Computed values

a free-standing (010) film of 6 cation layers cut from polar orthorhombic (Pca21) HfO2 (polar axis c, with 2 NH3 taken up on each face per 26 Å² cell) was studied in r2SCAN+rVV10 (remark: not checked against measurements), where its surface stress component parallel to the 5.04 Å lattice vector (positive = tensile) equals -0.62 N/m, its surface stress component perpendicular to the 5.04 Å axis (positive in tension) equals -1.17 N/m and its magnitude of the shear component of the surface stress along the 5.04 Å axis equals 0.00 N/m.
a freestanding Hf0.5Zr0.5O2 membrane with (100) faces and 6 cation layers, derived from the polar oIII polymorph (Pca2_1) (polar c axis, alternating Hf/Zr planes, 1 × (O → 2 Cl) per 26 Å² surface cell on each side) was studied in r2SCAN+rVV10 (remark: not checked against measurements), where its surface stress component parallel to the 5.04 Å lattice vector (positive = tensile) equals -3.69 N/m, its surface stress component perpendicular to the 5.04 Å axis (positive in tension) equals -1.93 N/m and its magnitude of the shear component of the surface stress along the 5.04 Å axis equals 0.16 N/m.